Calculated properties

Calculations on Al_Zn (next to 4 Te) in Zn2Cd2STe3 in Pm (1 in 8) with r2SCAN meta-GGA (remark: doubtful) yield a ΔE_sub of 1.1 eV.
With MACE-MPA-0 (machine-learned potential), we obtain for Mn_Nb in Mo2W3NbC3 in P3m1 (1 in 4) a ΔE_sub of 1.0 eV.